DFT results

[PET-OMat-S+D3(BJ) (machine-learned potential)] Ca3GeS (Imma, no. 74), uniaxial strain ε = -1.5% along [010]: energy relative to the unstrained cell = 1.107 meV/atom, uniaxial stress, positive in tension = -0.880 GPa